Calculated properties

r²SCAN+rVV10 predicts that Cs2GeSbOS3I [P21, no. 4] has an average volume per atom of 31 Å^3/atom. r2SCAN gives ScIrSi [Pnma, no. 62] a formation enthalpy of -1.2 eV/atom. r2SCAN gives Ca2SmRh [P3m1] an average volume per atom of 34 Å^3/atom. r2SCAN predicts that Mn3Fe4Co8Ga [Pm-3m, no. 221] has a G of 120 GPa and an elastic modulus of 299 GPa. r2SCAN predicts that HfSi2O6 [C2, no. 5] has a total magnetic moment per atom of 0.0 μB per atom. r2SCAN gives AgNiCoO4 [P21/m, no. 11] a calculated energy band gap of 0.4 eV. r2SCAN gives Ti2GeO6 [P42/mnm] a formation enthalpy of -2.8 eV/atom. r²SCAN+rVV10 gives Cs4Zn2SnGeTe8 [P-1, no. 2] an incompressibility of 19 GPa. PBEsol gives Sr2LaBiAlO4 [P4/nmm, no. 129] (wavelength: 633, thickness: 10) a minimum plasma frequency over polarization directions of 0.01 eV, a ratio of the two largest principal plasma energies (smaller/larger) of 1, an optical transmission window width above the lowest-energy plasmon of 0.84 eV, a reflectivity at 633 nm of 11 %, a plasmonic quality factor −ε1/ε2 at 633 nm of 0.00 and a L* of 43. r²SCAN+rVV10 predicts that Mo2Tc [P-3m1, no. 164] has an average volume per atom of 15 Å^3/atom. HSE06 gives La3Au3Bi4 [I-43d] a calculated energy band gap of 0.8 eV. HSE06 predicts that NaSnSb [P63mc] has a calculated Eg (direct) of 0.85 eV, a density ρ of 4.56 g/cc and a decomposition energy (negative if stable) of -4 meV per atom.